(110) tetragonal Hf₃Mn₂Ag surface in P4/mmm, 6.6 Å thick film; WC; theoretical band gap E_g 0.0 eV
rhombohedral KIBr₂ in R3̄m, Te atom occupying a Br lattice site, 1 in every 14 substituted; HSE06 (remark: doubtful); theoretical largest gap near E_F 0.998 eV
Hf₂TaS₃Te₃, Bi atom occupying a Te lattice site (site 2 of 3) in a sheet, 1 in every 9 substituted; HSE12s; N(E) within ~0.4 eV of E_F 0.333 states/eV per atom
TiAl3-type Pd₃In, Au atom occupying an In lattice site, 1 in every 8 substituted; HSE06 (remark: doubtful); substitutional energy 2.1 eV
cubic LaPd₃S₄ in Pm3̄n, neutral La vacancy, relative to the pure elements, supercell of 32 atoms; SevenNet-l3i5 (machine-learned potential); formation enthalpy 6.5 eV
HfZrCTe in P-3m1, W substituting for Hf, 1 in 8; PET-MAD-S 1.6 (machine-learned potential); substitutional energy 2.7 eV
monoclinic SnIrPtO₆ in Cm; rev-vdW-DF2; ΔE_f -1.0 eV per atom
tetragonal NbRu₃Al₂ in P4/mmm; HSE06; N(E) within ~0.4 eV of E_F 0.265 states/eV per atom
(110) cubic ZrRhCuIn surface in F4̄3m, 6.8 Å thick film; r2SCAN; work function 4.1 eV
orthorhombic LaAg₂Al₂ in Cmme, Pt atom occupying an Ag lattice site (4-fold site), 1 in every 12 substituted; r2SCAN; a 6.268 angstrom; b-axis length 6.322 angstrom; c-axis lattice parameter 10.71 angstrom; mean dopant–neighbour distance over the 4 closest atoms 2.507 angstrom; change in average atomic volume -0.667 %
AlN, Pt atom occupying an Al lattice site, 1 in every 36 substituted; evGW0@r2SCAN (remark: doubtful); theoretical largest gap near E_F 2.360 eV [experimental value: undoped AlN (2H, P63mc): band gap 6.2 eV (300 K)]
orthorhombic RbVSe₂ in Fddd; LDA; N(E) within ~0.4 eV of E_F 0.595 states/eV per atom; spin polarization around the Fermi energy -10.32 %; highest spin magnetic moment among all atomic sites 0.569 μ_B
orthorhombic HfZrCuSi₄ in Cmcm; PBEsol; ΔE_f -0.6 eV per atom
MnRhSb in F-43m; LDA; N(E) within ~0.4 eV of E_F 0.606 states/eV per atom; spin polarization around the Fermi energy 33.65 %; highest spin magnetic moment among all atomic sites 3.151 μ_B; MAE (positive for easy axis) 0.000 meV/atom; E_MCA/V (easy axis positive) 0.000 MJ/m³; orbital moment of the most magnetic element 0.045 μ_B
(010) orthorhombic Rh₃CuZn₂ surface in Cmmm, 12.6 Å thick film; HSE06; theoretical band gap E_g 0.0 eV
monoclinic ordered Cd₀.₅Hg₀.₅Se₀.₂₅Te₀.₇₅ in Pm; GAM; theoretical energy gap between occupied and unoccupied states 0.000 eV